First-principles data

We ran r²SCAN+rVV10 on orthorhombic AlSiCN (space group Pmn21, #31) and found that its total magnetic moment per atom is 0.00 μ_B/atom.
When orthorhombic Ag6Cu6La (space group Immm, #71) is calculated with r2SCAN, the width of the energy window where the principal components of Re ε differ in sign is 0.00 eV, the CIE 1976 a,b chroma is 12, the L* value is 84, the a* (redness/greenness) is 5, the color coordinate b* is 11 and the minimum plasma frequency over polarization directions is 3.58 eV.
When tetragonal Ca4OF6 (space group P42/nmc, #137) is calculated with HSE06, the computed smallest valence-to-conduction band separation at the same k-point is 6.46 eV.
We ran r²SCAN+U on 2H-silver aluminum oxide and found that its G is 64 GPa and its modulus of elasticity is 171 GPa.
We ran r²SCAN+rVV10 on tetragonal SnHgAg2Te4 (space group I-42m, #121) and found that its total magnetic moment per atom is 0.00 μ_B/atom.
When monoclinic Ba5Nb2O11 (space group C2/c, #15) is calculated with r²SCAN+rVV10, the density ρ is 6.07 g/cm^3, the signed distance to the hull of all other phases (positive above) is -8 meV atom⁻¹ and the cohesive energy per atom is 6.15 eV per atom.
We ran r²SCAN+rVV10 on Sn2Te3 (space group P4/nmm) and found that its average volume per atom is 31.7 A^3/atom.
When orthorhombic NiCu2TeO6 (space group I212121, #24) is calculated with Boltzmann equation in r²SCAN+U (remark: without scattering by spins), the lattice thermal conductivity anisotropy κ_max/κ_min at 300 K (r2SCAN+U, BTE) is 1.05, the lattice thermal conductivity along the least conductive direction at 300 K (BTE, r2SCAN+U) is 1.32 W/m-K and the κ_l,avg at T = 300 K from r²SCAN+U is 1.34 W/m-K.